Simulation summary

r²SCAN-L gives MgCrRh₂ [P4/mmm] a total magnetic moment per atom of 0.59 Bohr magnetons per atom.
PET-OMAD-S (machine-learned potential) gives ZnGa₂SeTe₃ [P1] (P1 ordering, 42% unlike pairs) a ΔE relative to the P1 ordered structure (50% unlike pairs) of 3.431 meV per atom.
PET-OMat-S (machine-learned potential) predicts that ordered In₀.₅Al₀.₅P₀.₅As₀.₅ [Pmm2] (+3% strain along [001], no Poisson relaxation) has an E_strain of 6.168 meV per atom and a σ_uniaxial (tensile > 0) of 2.650 GPa.
MACE-MPA-0 (machine-learned potential) gives Gd2Fe2O3Se2 [I4/mmm] a volume of 17.1 Å3/atom.
M11 gives AsS [C2/c] (at 3 GPa) (remark: doubtful: differences from other cells or methods may come from unequal k-meshes, smearings or other settings) a calculated VBM–CBM gap of 6.19 eV. Experiment gives AsS (realgar, P21/c) at ambient pressure an optical gap of 2.4 eV (photoconductivity).
TM gives MoMnRuZn [F-43m] (on the lattice of MoMnFeZn) a total magnetic moment per atom of 0.22 Bohr magnetons per atom.
DFT (PBEsol) gives ZnYAlSeTe₃ [P1] a volumetric mass density of 5.095 g/cm^3, an average distance from each atom to its closest neighbor of 2.548 angstrom, an a-axis length of 5.665 angstrom, a unit-cell edge length b of 5.773 angstrom, a c-axis length of 6.751 angstrom and an average Y-site bond length (4 nearest neighbors) of 3.007 angstrom.
MN12-SX gives C₄H₈N₂O₄ [C2/m] a calculated E_g^dir of 4.729 eV.
r2SCAN meta-GGA gives AgAu₅Cu [Imm2] an E_f of -0.03 eV/atom.
MS1 predicts that TiPd₂Ag₄ [C2/m] (at 10 GPa) has a calculated VBM–CBM gap of 0.00 eV.
r2SCAN meta-GGA predicts that Pd₃In [Pm-3m] (uniaxial strain ∥ [111]: -0.8%) has an a-axis length of 4.002 angstrom, a volumetric mass density of 11.24 g/cm^3, an average distance from each atom to its closest neighbor of 2.820 angstrom, a shortest In nearest-neighbour distance of 2.820 angstrom, a longest center-to-vertex distance in the In coordination polyhedron of 2.840 angstrom and a mean strain normal to the load axis of 0.262 %.
r2SCAN meta-GGA gives Ba₂BiNbO₆ [C2/m] an E_f of -2.75 eV/atom.